Calculated properties

Se$_{5}$SnZn$_{4}$ in I4/mmm | PET-MAD-S 1.6 (machine-learned potential) | mean atomic volume: 20.5 Å3/atom
Sc5PTe4 in Immm | DFT-r2SCAN | mean atomic volume: 24.1 Å3/atom
Ga$_{3}$MgRh$_{4}$ in Cmmm | DFT-PBEsol | mean atomic volume: 13.6 Å3/atom
CTe$_{2}$ in Pnma | HSE06+D3 | mean atomic volume: 38.1 Å3/atom